DFT results

DFT (PBEsol) run on C on N's site in a stack of monoclinic HfO₂(010) between TiN(001) electrodes, site in the electrode's interface layer (interface 1), CN(Ti) = 5, 9.4×10¹³ cm⁻² (remark: one site in one model; only its sign was checked against measurements) finished: electron barrier shift (positive for an increase in effective work function) = 0.00 eV